First-principles data

Formula  Symmetry  Case  Functional  Work function [eV]
BaZn<sub>5</sub> (110) surface  Cmcm, no. 63  Zn-terminated, with Zn beneath  DFT-r2SCAN  3.64